Task: estimate the r²SCAN result for Ba2Y(BO3)2Cl in P21/m.
Answer: bulk modulus 76 GPa

Q: What does r2SCAN+U give for IrCu2K2O6 in R-3m, No. 166?
A: The field gradient's asymmetry (O) is 0.17, the quadrupole coupling size (O) is 4.58 MHz and the highest NQR line (O) is 1.37 MHz.